[LAK] Si on Hf's site in a stack of monoclinic HfO2(010) between TiN(001) electrodes, 3.1 Å from the electrode's outer plane at interface 1, in the monoclinic HfO2, at a site bonded to 7 O, 9.4×10¹³ per cm² (remark: one site in one model; includes another atom's leaving its site): defect-to-electrode electron transfer (Bader charge analysis) = 0.04, Bader charge on Si = 3.35 e